Calculations on the elementary step MoCl5* → MoCl4* + Cl* on H-covered Mo(110) with 5.3 preadsorbed H atoms per nm² (cell cross-section 1.12 nm^2) with harmonic transition-state theory on rev-vdW-DF2 (remark: this method missed its lab check on clean surfaces' barriers; may be too fast, as any rise to the separated fragments isn't counted; further bonds break past the saddle) yield a log10 of the reactive sticking coefficient at 300 °C, neglecting site blocking by the layer of 0.0.

Calculations on the reaction Ru(PhEt)(chd)* → Ru(cyclo[CH2CHCHCHCHCH])(PhEt)* + H* on Ru(0001) precovered with 5.0 O per nm² (1.59 nm² cell, PhEt: ethylbenzene, chd: 1,3-cyclohexadiene) with harmonic transition-state theory on r2SCAN+rVV10//rev-vdW-DF2 (remark: the same calculation in rev-vdW-DF2 missed its lab check on clean surfaces' barriers; any barrier to entering the layer is left out; may be too fast, as any rise to the separated fragments isn't counted) yield a log10 of the reactive sticking coefficient at 300 °C, neglecting site blocking by the layer of 0.0.